First-principles data

Au3 S3 Ta1 Te1 in R3m by r²SCAN -> conduction-band effective mass 0.25 m_0
C$_{20}$H$_{16}$Br$_{2}$ in P$\bar{1}$, 3 GPa by LDA -> conduction-band effective mass 1.40 m_0
Mg1 O2 Sr1 in Cmcm by HSE06 -> conduction-band effective mass 0.36 m_0
aluminum monoxide (AlO) in Imm2, biaxially strained by -1% in the (010) plane by TASK (remark: doubtful) -> conduction-band effective mass 0.61 m_0
C$_{6}$H$_{8}$O$_{4}$ in P1, 2 GPa by LDA (remark: doubtful) -> conduction-band effective mass 2.64 m_0
pyrite-type SiN$_{2}$, biaxially strained by +2.4% in the (001) plane by mBJ -> conduction-band effective mass 0.61 m_0
C$_{12}$H$_{10}$Br$_{2}$CdN$_{2}$O$_{4}$ in P$\bar{1}$, with the lattice vectors of C$_{12}$H$_{10}$Cl$_{2}$CdN$_{2}$O$_{4}$ by rVV10 -> conduction-band effective mass 5.27 m_0
Cs1 Fe1 H6 Rb1 Zn1 in P3m1 by HSE06 (remark: doubtful) -> conduction-band effective mass 1.01 m_0
Ca3 Pb1 S4 in Cmmm by r²SCAN -> conduction-band effective mass 0.49 m_0
Cl2 H1 Na1 in Pnnm, +3% uniaxial deformation along [010] by vdW-DF-cx -> conduction-band effective mass 0.43 m_0
Cd1 K1 P1 S4 in I$\bar{4}$ by LDA -> conduction-band effective mass 0.55 m_0
F6 Sn1 Zn2 in P$\bar{6}$2m by r²SCAN -> conduction-band effective mass 0.49 m_0